Simulation summary

According to r2SCAN+D3(BJ), SnPdS<sub>4</sub> in #12 has a softest optical mode frequency at q = 0 (negative if unstable) of 111.7 cm-1.

According to r2SCAN, CaLuLiS3 in C2/m has a softest optical mode frequency at q = 0 (negative if unstable) of 72.12 cm-1, a mean electronic dielectric constant ε<sub>∞</sub> of 5.297 and a static refractive index n(0) averaged over directions of 2.302.

According to r2SCAN+rVV10, Sn<sub>3</sub>S<sub>3</sub>Se<sub>2</sub>Te in #156 has a softest optical mode frequency at q = 0 (negative if unstable) of 17.51 cm-1.

At the BEEF-vdW level, Bi<sub>2</sub>In<sub>2</sub>Se<sub>5</sub> in #164 (-4.5% biaxial strain in the (0001) plane, other dimensions held) shows a softest optical mode frequency at q = 0 (negative if unstable) of -49.51 cm-1.

At the PET-OMAD-S (machine-learned potential) level, Ge<sub>5</sub>SSe<sub>3</sub>Te in #160 shows a softest optical mode frequency at q = 0 (negative if unstable) of 41.71 cm-1.

According to LDA, Li<sub>2</sub>SrTe<sub>2</sub> in #139 has a softest optical mode frequency at q = 0 (negative if unstable) of 71.69 cm-1.

According to PET-OMat-S (machine-learned potential), CdZnBe<sub>2</sub>Se<sub>4</sub> in #82 has a softest optical mode frequency at q = 0 (negative if unstable) of 70.00 cm-1.

At the r2SCAN level, ordered ZnS<sub>0.4</sub>Se<sub>0.6</sub> in #166 shows a softest optical mode frequency at q = 0 (negative if unstable) of -96.27 cm-1.